Calculated properties

When an O atom (neighbours In at 2.09 Å (which has 4 O), In at 2.17 Å (6 O), In at 2.24 Å (6 O), In at 2.31 Å (6 O)) in amorphous In-Zn oxide (In:Zn = 2:1) (defect-free, quenched sample 1, 1 eV broadening, energy scale calibrated to ZnO's measured peak) is calculated with r2SCAN with a full core hole (remark: not checked against measurements; a learned potential made the glass), the O K-edge absorption intensity at the top of peak 1 of 2 (as a cross section) is 0.96 Mb and the maximum cross-section σ_max of O K-edge absorption peak 2 of 2 is 0.90 Mb.

We ran r2SCAN with half a core hole on an O atom (of a hydroxyl; neighbours Ga at 1.87 Å (which has 4 O), In at 2.19 Å (6 O), In at 2.60 Å (5 O); H at 0.993 Å; 0.99 Å from the defect) at interstitial H (charge +1; as a hydroxyl; nearest metals Ga at 2.3 Å, Ga at 2.6 Å, In at 2.7 Å, Ga at 2.9 Å and Ga at 3.1 Å) in low-density a-InGaZnO₄ model with ρ = 4.75 g·cm⁻³ (broadening of 1 eV, energy axis shifted so the ZnO peak matches experiment) (remark: not checked against measurements; a learned potential made the glass; includes a lasting rearrangement of the glass) and found that its O K-edge absorption intensity at the top of peak 1 of 3 (as a cross section) is 0.62 Mb, its maximum cross-section σ_max of O K-edge absorption peak 2 of 3 is 0.93 Mb and its O K-edge XANES intensity at the top of peak 3 of 3 (as a cross section) is 1.61 Mb.

We ran LAK with a full core hole on r2SCAN geometries on an O atom (neighbours Ga at 1.82 Å (which has 4 O), Ga at 1.98 Å (5 O), In at 2.22 Å (5 O)) in amorphous mixed oxide of indium, gallium and zinc in the atomic proportions 1:4:1 (defect-free quenched configuration #7, spectral broadening 1 eV, measured ZnO peak used as the energy calibration standard) (remark: not checked against measurements; a learned potential made the glass) and found that its O K-edge absorption intensity at the top of peak 1 of 3 (as a cross section) is 1.00 Mb, its maximum cross-section σ_max of O K-edge absorption peak 2 of 3 is 0.69 Mb and its O K-edge XANES intensity at the top of peak 3 of 3 (as a cross section) is 0.48 Mb.

When an O atom (neighbours Ga at 1.83 Å (which has 4 O), Zn at 2.12 Å (5 O), In at 2.19 Å (5 O), Zn at 2.21 Å (5 O)) in amorphous In-Ga-Zn oxide (In:Ga:Zn = 3:2:1) (defect-free, quenched sample 8, 1 eV broadening, energy scale calibrated to ZnO's measured peak) is calculated with r2SCAN with a full core hole (remark: not checked against measurements; a learned potential made the glass), the O K-edge absorption intensity at the top of peak 1 of 2 (as a cross section) is 1.28 Mb and the maximum cross-section σ_max of O K-edge absorption peak 2 of 2 is 0.44 Mb.

When the mean spectrum of 8 random O atoms in amorphous In-Ga-Zn oxide (In:Ga:Zn = 2:1:3) (defect-free, quenched sample 4, 1 eV broadening, energy scale calibrated to ZnO's measured peak) is calculated with LAK with a full core hole on r2SCAN geometries (remark: not checked against measurements; a learned potential made the glass), the O K-edge absorption intensity at the top of peak 1 of 2 (as a cross section) is 0.86 Mb and the maximum cross-section σ_max of O K-edge absorption peak 2 of 2 is 0.79 Mb.

We ran r2SCAN with a full core hole on an O atom (neighbours Ga at 1.82 Å (which has 4 O), Ga at 1.82 Å (4 O), Zn at 1.93 Å (4 O)) in amorphous Ga-Zn oxide (Ga:Zn = 1:2) (defect-free, quenched sample 6, 1 eV broadening, energy scale calibrated to ZnO's measured peak) (remark: not checked against measurements; a learned potential made the glass) and found that its O K-edge absorption intensity at the top of peak 1 of 2 (as a cross section) is 1.05 Mb and its maximum cross-section σ_max of O K-edge absorption peak 2 of 2 is 1.08 Mb.

We ran LAK with a full core hole on r2SCAN geometries on an O atom (of a hydroxyl; neighbours Zn at 2.02 Å (which has 4 O), In at 2.19 Å (6 O), In at 2.25 Å (6 O); H at 1.017 Å; 1.02 Å from the defect) at interstitial H (charge +1; as a hydroxyl; nearest metals Ga at 2.5 Å, In at 2.6 Å, Zn at 2.7 Å, In at 2.8 Å and Ga at 2.8 Å) in amorphous mixed oxide of indium, gallium and zinc in the atomic proportions 2:3:1 (broadening of 1 eV, energy axis shifted so the ZnO peak matches experiment) (remark: not checked against measurements; a learned potential made the glass) and found that its O K-edge absorption intensity at the top of peak 1 of 2 (as a cross section) is 0.94 Mb and its maximum cross-section σ_max of O K-edge absorption peak 2 of 2 is 1.25 Mb.

When an O atom (neighbours Zn at 1.96 Å (which has 4 O), In at 2.13 Å (5 O), In at 2.20 Å (6 O), Zn at 2.23 Å (5 O)) in In-Zn-O in the amorphous phase (In:Zn at. ratio 1:5) (defect-free quenched configuration #5, spectral broadening 1 eV, measured ZnO peak used as the energy calibration standard) is calculated with r2SCAN with half a core hole (remark: not checked against measurements; a learned potential made the glass), the O K-edge absorption intensity at the top of peak 1 of 5 (as a cross section) is 1.06 Mb, the maximum cross-section σ_max of O K-edge absorption peak 2 of 5 is 0.82 Mb, the O K-edge XANES intensity at the top of peak 3 of 5 (as a cross section) is 0.68 Mb, the peak absorption cross section σ_peak at the oxygen K edge (4th peak out of 5) is 0.88 Mb and the peak absorption cross section σ_peak at the oxygen K edge (5th peak out of 5) is 0.43 Mb.

When the mean spectrum of 8 random O atoms in amorphous In-Ga-Zn oxide (In:Ga:Zn = 1:2:1) (defect-free, quenched sample 6, 1 eV broadening, energy scale calibrated to ZnO's measured peak) is calculated with LAK with a full core hole on r2SCAN geometries (remark: not checked against measurements; a learned potential made the glass), the height of the only peak in the O K-edge absorption cross-section is 0.99 Mb.

We ran r2SCAN with a full core hole on an O atom (neighbours Ga at 1.81 Å (which has 4 O), Ga at 2.03 Å (6 O), In at 2.20 Å (5 O)) in In-Ga-O in the amorphous phase (In:Ga at. ratio 1:5) (defect-free quenched configuration #1, spectral broadening 1 eV, measured ZnO peak used as the energy calibration standard) (remark: not checked against measurements; a learned potential made the glass) and found that its O K-edge absorption intensity at the top of peak 1 of 3 (as a cross section) is 1.25 Mb, its maximum cross-section σ_max of O K-edge absorption peak 2 of 3 is 0.79 Mb and its O K-edge XANES intensity at the top of peak 3 of 3 (as a cross section) is 0.58 Mb.

When an O atom (of a hydroxyl; neighbours Zn at 2.07 Å (which has 4 O), In at 2.16 Å (5 O), In at 2.20 Å (6 O); H at 0.966 Å; 0.97 Å from the defect) at interstitial H (charge +1; as a hydroxyl; nearest metals Zn at 2.5 Å, Zn at 2.6 Å, In at 2.6 Å, In at 2.6 Å and Zn at 2.8 Å) in In-Zn-O in the amorphous phase (In:Zn at. ratio 1:2) (broadening of 1 eV, energy axis shifted so the ZnO peak matches experiment) is calculated with r2SCAN with a full core hole (remark: not checked against measurements; a learned potential made the glass), the O K-edge absorption intensity at the top of peak 1 of 2 (as a cross section) is 1.14 Mb and the maximum cross-section σ_max of O K-edge absorption peak 2 of 2 is 0.96 Mb.

When an O atom (neighbours Ga at 2.00 Å (which has 5 O), Zn at 2.01 Å (4 O), In at 2.06 Å (4 O), Zn at 2.06 Å (4 O); 1.72 Å from the defect) at an O vacancy (charge +2; the missing O was bonded to 2 In and 2 Zn; nearest metals Zn at 2.2 Å, In at 2.2 Å, Zn at 2.6 Å, In at 2.6 Å and Ga at 3.3 Å) in amorphous mixed oxide of indium, gallium and zinc in the atomic proportions 5:1:6 (broadening of 1 eV, energy axis shifted so the ZnO peak matches experiment) is calculated with LAK with a full core hole on r2SCAN geometries (remark: not checked against measurements; a learned potential made the glass), the height of the only peak in the O K-edge absorption cross-section is 1.27 Mb.

When an O atom (neighbours Ga at 2.01 Å (which has 6 O), In at 2.07 Å (6 O), In at 2.11 Å (6 O)) in In-Ga-O in the amorphous phase (In:Ga at. ratio 2:1) (defect-free quenched configuration #3, spectral broadening 1 eV, measured ZnO peak used as the energy calibration standard) is calculated with r2SCAN with half a core hole (remark: not checked against measurements; a learned potential made the glass), the O K-edge absorption intensity at the top of peak 1 of 2 (as a cross section) is 0.83 Mb and the maximum cross-section σ_max of O K-edge absorption peak 2 of 2 is 1.22 Mb.